Computed values

We ran r²SCAN+rVV10 on a free-standing (001) slab of polar orthorhombic (Pca21) ZrO$_{2}$ with 6 cation layers (polar axis c, with 1 × (F⁻ added on the positive face and H⁺ added on the negative face) per 27 Å² cell) (remark: not checked against measurements) and found that its change from the bulk in the spacing between cation layers 1 and 2 (counted from the polarization's positive face) is -5.4 %, its change from the bulk in the spacing between cation layers 2 and 3 (counted from the polarization's positive face) is -0.9 %, its change from the bulk in the spacing between cation layers 3 and 4 (counted from the polarization's positive face) is -0.6 %, its change from the bulk in the spacing between cation layers 4 and 5 (counted from the polarization's positive face) is 0.4 % and its change from the bulk in the spacing between cation layers 5 and 6 (counted from the polarization's positive face) is -1.3 %. When a free-standing (110) slab of polar orthorhombic (Pca21) HfO$_{2}$ with 16 cation layers (polar axis c, bare) is calculated with r²SCAN+rVV10 (remark: this method missed its lab check), the change from the bulk in the spacing between cation layers 1 and 2 (counted from the surface, mean of both faces) is -17.2 %, the change from the bulk in the spacing between cation layers 2 and 3 (counted from the surface, mean of both faces) is 7.4 %, the change from the bulk in the spacing between cation layers 3 and 4 (counted from the surface, mean of both faces) is -4.6 %, the change from the bulk in the spacing between cation layers 4 and 5 (counted from the surface, mean of both faces) is 1.6 %, the change from the bulk in the spacing between cation layers 5 and 6 (counted from the surface, mean of both faces) is -1.1 % and the change from the bulk in the spacing between cation layers 6 and 7 (counted from the surface, mean of both faces) is 0.2 %.